Simulation summary

crystal  space group  system  functional  calculated Eg (direct) [eV]
PbSnO2  Imma  (110) surface, 7.9 Å film  HSE06@PBE  2.604